Simulation summary

formula, space group, method, remark, mixing energy relative to MgPb2SnSe4 and MgGe2SnSe4 in the Cmmm structure [meV atom⁻¹]
Mg2PbGe3Sn2Se8, C2/m, hybrid DFT (HSE06), doubtful: it includes the strain energy of another functional's geometry, 1.581